First-principles data

Al5Ga3P4As4 in Cm
functional: PET-OMAD-S (machine-learned potential)
longitudinal wave velocity of the polycrystalline aggregate: 5.549 km/s
polycrystalline shear wave velocity: 3.056 km/s
Debye temperature (elastic): 361.8 K

Au-Cu-Zn compound AuCu14Zn in Amm2, neutral C_{i} defect, relative to the pure elements, supercell of 48 atoms
functional: BEEF-vdW
remark: doubtful: it includes the strain energy of another functional's geometry
defect formation energy: 3.02 eV

Pt-Ni-In compound Pt2NiIn4 in R-3m
functional: DFT-PBEsol
heat of formation: -0.31 eV per atom

Hf-Zr-Ni compound Hf2ZrNi in P4/mmm, (110) surface plane, 4.5 Å thick film
functional: mBEEF
remark: doubtful: it includes the strain energy of another functional's geometry
surface energy: 1.58 J/m²

MgPd2Ag6 in C2/m
functional: BLYP
calculated band gap: 0.00 eV

BaVRuO6 in P312
functional: DFT-HSE06
remark: not the ground state
cell volume per atom: 14.3 Å3/atom

La-Cr-Ga compound La2CrGa6 in Fm-3m
functional: PET-OMat-S (machine-learned potential)
remark: not the ground state
cell volume per atom: 20.3 Å3/atom

Ta-Mo compound Ta2Mo in I4/mmm
functional: r2SCAN+SOC
density of states N(E) averaged over approximately EF ± 0.4 eV: 0.912 states/eV per atom